Crystal, Space group, Functional, E_f [eV per atom]
La2MoN4, "P2_1, monoclinic", r²SCAN+rVV10, -1.30
CrCs2O3, "C2/m, monoclinic", r²SCAN+U, -1.99